DFT results

DFT (LDA) run on monoclinic ZrSn3Te4S4 (space group P2/m, #10) (remark: doubtful: it includes the strain energy of another functional's geometry) finished: mixing energy relative to ZrSn3S8 and ZrSn3Te8 in the P2/m structure = 20.32 meV/atom